Computed values

rev-vdW-DF2 run on Co(CO)₃(NO)(ads) on clean Ru(0001), coverage 0.99 × 10¹⁴ cm⁻², molecular state (remark: partly dissociated, with a bond stretched by over 18%) finished: shortest Co-Ru bond length between adsorbate and surface = 2.48 Å